Fe1 Ni1 (C2/m), +3% strain along the [010] axis, no transverse cell relaxation; MEAM (force field); energy relative to the unstrained structure: 8.684 meV atom⁻¹; σ (uniaxial, tension positive): 7.654 GPa
Hf1 O9 Pb3 Ti2 (P4/mmm); r2SCAN; enthalpy of formation: -2.66 eV per atom
C4 Ta5 Ti3 (P3m1); PBEsol (remark: doubtful: the average over energy may be far from the value at the Fermi level itself, and can even change the other way); average DOS within approximately ±0.4 eV of the Fermi level: 0.621 states/eV per atom
δ-MoN (P63mc), +1.6% biaxial strain in the (0001) plane, other dimensions held; PET-OMat-S (machine-learned potential); energy relative to the unstrained structure: 10.26 meV atom⁻¹; mean in-plane stress (negative in compression): 9.792 GPa
Br2 Cs4 F3 Rb1 (P4/mmm); PBE; electron band mass: 0.45 m0
zirconium nitride (ZrN) (P63/mmc); optB88-vdW (remark: doubtful); mean carrier speed at the Fermi energy: 5.573 10⁵ m/s
Ir2PtNiSi4 (Pm), +4.5% uniaxial strain along [001]; PBE; maximum first-shell Pt–neighbour separation r_max: 3.063 Å; mean strain normal to the load axis: -1.501 %
Ag1 F6 Fe1 Zn1 (P321); PBE+U; calculated lowest unoccupied minus highest occupied band energy on the Brillouin-zone sampling grid (can exceed the band gap, 0 if smaller than 0.1 eV): 1.55 eV
BaVO2S (Pmm2), no spin; PBEsol; volume: 16.8 Å³ per atom
cubic manganese hexafluorozirconate; PET-OMat-S (machine-learned potential); volume: 18.0 Å³ per atom
Co1 Ge1 Mn1 Si11 (P21); PBE; lattice parameter along the a axis: 6.434 Å; b lattice parameter: 4.914 Å; lattice constant c: 13.41 Å; conventional unit-cell parameter β: 90.20 degrees
N8 Ta1 V7 (Fmm2); PET-OMat-S (machine-learned potential) (remark: without LO-TO splitting); highest optical phonon frequency at Γ: 716 cm^-1
ordered Nb0.25Ta0.75 (P4/mmm), at the lattice parameters of NbMo3; PBEsol; mean distance to the closest neighbouring atom: 2.738 Å; Ta-site bond length averaged over the 8 nearest neighbours: 2.738 Å
h-boron nitride (P63/mmc), shear strain of +1.12% between the [11-20] and [1-100] directions; rev-vdW-DF2 (remark: doubtful); reciprocal of the direction-averaged inverse hole effective mass: 0.948 m0
Al1 La2 O6 Y1 (R-3), at the lattice parameters of La2ScAlO6; HSE06; calculated bandgap energy: 6.46 eV
Ba2 Nb1 O6 Ru1 (P4/mmm), +2.4% biaxial strain parallel to (110); PBE; average DOS within approximately ±0.2 eV of the Fermi level: 0.258 states/eV per atom; energy relative to the unstrained structure: 13.13 meV atom⁻¹; mean in-plane stress (negative in compression): 6.462 GPa